First-principles data

Formula & Symmetry & Case & Method & Result \\
\hline
LiMgInO3 & Imm2 & (010) surface, sites: 1 & the study of adsorption in the RPA (on RPBE's orbitals and r²SCAN+rVV10's structures) & H$_{2}$O adsorption energy (RPA) -0.61 eV \\
weberite-type La3TaO7 & Cmcm & neutral O vacancy, O-rich & HSE06 & defect formation enthalpy ΔH$_{f}$ 6.35 eV \\
As$_{2}$KRh$_{2}$ & #139 & - & r²SCAN & cell volume per atom 21.4 Å^3/atom \\
HgCdO2 & C2/m & - & HSE06 & calculated band gap E$_{g}$ 1.94 eV \\
B$_{4}$MoSc & #71 & - & r²SCAN & shear modulus 227 GPa; E-modulus 526 GPa \\
rutile-type rhodium(IV) oxide(110) surface & - & - & r²SCAN & E$_{vac}$ − E$_{F}$ 6.54 eV \\
Ca$_{3}$Ga$_{4}$O$_{9}$ & #35 & - & HSE06 & smallest HSE06 direct gap between the first and second conduction bands near the band edge (up to 5 eV) 1.53 eV \\
CeRuPN & P4/nmm & - & r²SCAN & heat of formation -1.34 eV/atom \\
ilmenite-type zinc metagermanate & - & neutral Zn vacancy defect (Vac$_{\mathrm{Zn}}$) & r²SCAN with the RPA's correction & RPA-corrected E$_{f}$(V_Zn) 7.40 eV \\
AgInSe$_{3}$Zn & #8 & - & r²SCAN+rVV10 & total magnetic moment per atom 0.00 Bohr magnetons per atom \\
α-niobium(IV) oxide & #88 & ion: O, by: vacancy, charge: 0, directions: 3 & r²SCAN (on a learned potential's structures, which DFT didn't relax again where its forces were small, with any size correction from that potential's own relaxations) & energy barrier for vacancy-mediated O migration in three dimensions (neutral cell) 1.35 eV \\
SSb$_{4}$Te$_{2}$ & #166 & neutral S vacancy defect (Vac$_{\mathrm{S}}$) & r²SCAN & change in total cell magnetization due to one vacancy 0.00 μB \\